Computed values

[r2SCAN meta-GGA] amorphous InGaZnO4 of low density (4.75 g/cm³), O atom (bonded to 1 In and 3 Zn; 3.04 Å from the defect) at interstitial H (charge -1; as H on metal; nearest metals Zn at 1.7 Å, In at 2.1 Å, Zn at 2.9 Å, In at 2.9 Å and Ga at 3.3 Å) (remark: not checked against measurements; a learned potential made the glass; usually not the lowest form at this charge; without the cell's charged background, about 0.2 eV higher per unit of positive charge; with the core hole its sign may differ): initial-state ΔBE(O 1s) vs. the O mean in the defect-free film = -0.06 eV, ΔEB(O 1s, initial state) with respect to the same site in the defect-free cell = -0.23 eV